Computed values

SevenNet-l3i5 (machine-learned potential) run on ZrLiSiAs in P4/nmm finished: lowest optical phonon frequency at Γ (imaginary shown as negative) = 80.30 cm⁻¹